Simulation summary

At the RPBE//rev-vdW-DF2 level, Ru(C6H6)(chd)* → Ru(cyclo[CCHCHCHCHCH])(chd)* + H* on Ru(0001), CO precoverage 7.5 nm⁻² (1.59 nm² cell, chd: 1,3-cyclohexadiene) (remark: the clean surface's cell may differ in width) shows a ΔΔE_TS (covered − clean, each vs. gas phase) of 1.23 eV.